Simulation summary

tetragonal Sn2GeSiO8 (I-4)
functional: DFT (PBEsol)
lowest q = 0 optical phonon frequency ν_opt (minus sign if imaginary): 97.80 cm-1
orientationally averaged electronic relative permittivity ε_r,∞: 4.791
orientationally averaged refractive index in the long-wavelength limit: 2.189

Na3As-type Li3P, (0001) in-plane biaxial strain of +3%, no out-of-plane cell relaxation
functional: CHGNet 0.3.0 (machine-learned potential)
lowest q = 0 optical phonon frequency ν_opt (minus sign if imaginary): 124.8 cm-1

monoclinic NbTa7C8 (C2/m)
functional: PET-OMat-S (machine-learned potential)
lowest q = 0 optical phonon frequency ν_opt (minus sign if imaginary): 80.59 cm-1

antiperovskite TlTi3C
functional: DFT (PBE)
lowest q = 0 optical phonon frequency ν_opt (minus sign if imaginary): 138.8 cm-1

Sr2BiTaO6 (Amm2)
functional: SevenNet-0 (machine-learned potential)
lowest q = 0 optical phonon frequency ν_opt (minus sign if imaginary): -77.62 cm-1

orthorhombic CdSrNa2Sb2 (Pmc21)
functional: DFT (PBEsol)
lowest q = 0 optical phonon frequency ν_opt (minus sign if imaginary): 45.25 cm-1

B2 CoGa (Pm-3m), -3.6% uniaxial strain along [110], other dimensions held
functional: AM05
lowest q = 0 optical phonon frequency ν_opt (minus sign if imaginary): 248.1 cm-1

orthorhombic Al3P2As (Imm2)
functional: DFT (LDA)
lowest q = 0 optical phonon frequency ν_opt (minus sign if imaginary): 110.6 cm-1